Computed values

Compound & Symmetry & System & Functional & Work function φ [eV] \\
\hline
TiVWMn & F-43m & (110) surface, 8.5 Å film & PBEsol & 4.7 \\
Ca$_{2}$Pt$_{2}$Ge & Fdd2, No. 43 & (100) slab, 4.9 Å film & r²SCAN & 3.5 \\
Ag2Te2S & C2/m & (010) surface, 8.5 Å film & PBEsol & 5.0 \\
Sc$_{8}$RuCu$_{2}$ & C2/m, No. 12 & (110) slab, 4.5 Å film & HSE06 & 3.0 \\
IrCu & - & (110) surface slab, about 8 Å thick ({110} on the underlying tetragonal axes), with Ni for the outermost Cu & PBEsol & 5.4 \\
Ca$_{2}$BiAs & P4/mmm, No. 123 & (110) slab, 7.5 Å film & HSEsol & 4.0 \\
CuSnSb & F$\bar{4}$3m, No. 216 & (110) slab, 4.6 Å film & WC & 4.4 \\
Ti$_{2}$MnIn & P4/mmm, No. 123 & (110) slab, 4.3 Å film & HISS & 4.5 \\